GGA-PBEsol predicts that PtCuPS2 (#36) has a lowest optical phonon frequency at Γ (imaginary shown as negative) of 88.32 cm⁻¹. r²SCAN gives L21 NbFe2Al (biaxial ε∥ = +2%, (110) plane) a lowest optical phonon frequency at Γ (imaginary shown as negative) of 227.9 cm⁻¹. r²SCAN gives Al4N3P (P3m1) (at 9 GPa) a lowest optical phonon frequency at Γ (imaginary shown as negative) of 104.8 cm⁻¹. r²SCAN predicts that cubic CaSiO3 perovskite (Pm-3m) has a lowest optical phonon frequency at Γ (imaginary shown as negative) of 233.9 cm⁻¹, an average ε∞ of 3.549, an isotropically averaged refractive index n(λ → ∞) of 1.884 and an extraordinary minus ordinary refractive index of 0.000. When CaSiO3 (wollastonite, P-1) is measured, the refractive index is 1.632 (at 589 nm, single listed value) and the size of the birefringence is 0.014 (at 589 nm, gamma minus alpha). PET-OMat-S (machine-learned potential) gives Ti4RuAlC2 (#187) a lowest optical phonon frequency at Γ (imaginary shown as negative) of 68.05 cm⁻¹. GGA-PBEsol predicts that 33R-SiC (biaxial ε∥ = -0.5%, (11-20) plane) has a lowest optical phonon frequency at Γ (imaginary shown as negative) of 81.84 cm⁻¹, an average ε∞ of 7.163 and an isotropically averaged refractive index n(λ → ∞) of 2.676. In the lab, unstrained SiC (phase not stated) shows an electronic permittivity of 6.7 (table mostly at 300 K) and a refractive index of 2.6 (at 1550 nm). HSE gives V5Mo (#164) (biaxial ε∥ = -1.2%, (0001) plane) a lowest optical phonon frequency at Γ (imaginary shown as negative) of 158.6 cm⁻¹. PET-OMat-S (machine-learned potential) predicts that Co2SnGe2 (#164) has a lowest optical phonon frequency at Γ (imaginary shown as negative) of 36.35 cm⁻¹. GGA-PBEsol gives CaPbSSe (#160) a lowest optical phonon frequency at Γ (imaginary shown as negative) of 68.86 cm⁻¹, an average κL at 300 K of 2.086 W/(m K), an in-plane (⊥ c) lattice thermal conductivity at 300 K of 2.094 W/(m K), a lattice contribution to the c-axis thermal conductivity at 300 K of 2.071 W/(m K) and a Tr(κL)/3 at 300 K with zero isotopic mass variance of 2.096 W/(m K). r²SCAN gives ordered AgScSe0.5S0.5Te (#1) (in the Ag2In2SeSTe2 lattice) a lowest optical phonon frequency at Γ (imaginary shown as negative) of 27.86 cm⁻¹. GGA-PBEsol predicts that Sr2Cu2HfSe5 (#12) has a lowest optical phonon frequency at Γ (imaginary shown as negative) of 44.50 cm⁻¹. GGA-PBEsol predicts that Au5SiP (P4/mmm) has a lowest optical phonon frequency at Γ (imaginary shown as negative) of 33.20 cm⁻¹. r²SCAN gives Ag2Cu2TiTe4 (#121) a lowest optical phonon frequency at Γ (imaginary shown as negative) of 45.13 cm⁻¹. HISS predicts that B1 InAs (biaxial ε∥ = -1%, (001) plane) has a lowest optical phonon frequency at Γ (imaginary shown as negative) of 86.68 cm⁻¹. PET-OMAD-S (machine-learned potential) gives AgAl4 (#166) (-1% uniaxial strain parallel to [11-20]) a lowest optical phonon frequency at Γ (imaginary shown as negative) of 72.17 cm⁻¹. HISS predicts that Pd5AuAg2 (#10) has a lowest optical phonon frequency at Γ (imaginary shown as negative) of 55.67 cm⁻¹. GGA-PBEsol gives ordered Cd0.125Hg0.5Zn0.375S (#156) a lowest optical phonon frequency at Γ (imaginary shown as negative) of 16.77 cm⁻¹, an average κL at 300 K of 1.151 W/(m K), an in-plane (⊥ c) lattice thermal conductivity at 300 K of 1.339 W/(m K), a lattice contribution to the c-axis thermal conductivity at 300 K of 0.777 W/(m K) and a Tr(κL)/3 at 300 K with zero isotopic mass variance of 1.165 W/(m K). HSE predicts that Mo2GaC (#166) (in the Cr2GaC lattice) has a lowest optical phonon frequency at Γ (imaginary shown as negative) of 119.8 cm⁻¹. PET-OMAD-S (machine-learned potential) gives PdSi (#129) a lowest optical phonon frequency at Γ (imaginary shown as negative) of 120.4 cm⁻¹. MACE-MPA-0 (machine-learned potential) gives Cu2GaScS4 (#121) a lowest optical phonon frequency at Γ (imaginary shown as negative) of 66.20 cm⁻¹. GGA-PBEsol gives MnPtNi4 (Cmmm) (+1.5% uniaxial strain along [100], other dimensions held) a lowest optical phonon frequency at Γ (imaginary shown as negative) of 138.0 cm⁻¹. GGA-PBEsol gives InPbI2Br (#8) (in the InSnI2Br lattice) a lowest optical phonon frequency at Γ (imaginary shown as negative) of 12.95 cm⁻¹, an average ε∞ of 7.368 and an isotropically averaged refractive index n(λ → ∞) of 2.715. GGA-PBEsol gives Cs3TaO2S2 (Imm2) a lowest optical phonon frequency at Γ (imaginary shown as negative) of 41.12 cm⁻¹, an average ε∞ of 2.970 and an isotropically averaged refractive index n(λ → ∞) of 1.723. r²SCAN gives Mg3Pt2In (#123) a lowest optical phonon frequency at Γ (imaginary shown as negative) of 49.43 cm⁻¹. CHGNet 0.3.0 (machine-learned potential) predicts that NaCoF6 (#148) (in the NaIrF6 lattice) has a lowest optical phonon frequency at Γ (imaginary shown as negative) of -56.29 cm⁻¹. GGA-PBEsol predicts that Ba3OTe2 (P-3m1) has a lowest optical phonon frequency at Γ (imaginary shown as negative) of -68.41 cm⁻¹, an average ε∞ of 6.481 and an isotropically averaged refractive index n(λ → ∞) of 2.546. r²SCAN predicts that Ru5Ni (#123) has a lowest optical phonon frequency at Γ (imaginary shown as negative) of 108.5 cm⁻¹. r²SCAN predicts that Ba2AgCuTe2F2 (#115) (P = 2 GPa) has a lowest optical phonon frequency at Γ (imaginary shown as negative) of 13.62 cm⁻¹, an average ε∞ of 5.985 and an isotropically averaged refractive index n(λ → ∞) of 2.446. HSE12 predicts that YAlCO (#166) has a lowest optical phonon frequency at Γ (imaginary shown as negative) of 112.2 cm⁻¹. HSE predicts that MoGeO2 (#166) (-1% uniaxial strain parallel to [11-20]) has a lowest optical phonon frequency at Γ (imaginary shown as negative) of 81.96 cm⁻¹. rVV10 gives GeAsSe (#52) (biaxial ε∥ = +1.5%, (001) plane) a lowest optical phonon frequency at Γ (imaginary shown as negative) of 26.06 cm⁻¹. r²SCAN predicts that CaCrMnP2 (#119) (biaxial ε∥ = +3%, (100) plane) (remark: doubtful) has a lowest optical phonon frequency at Γ (imaginary shown as negative) of 114.8 cm⁻¹.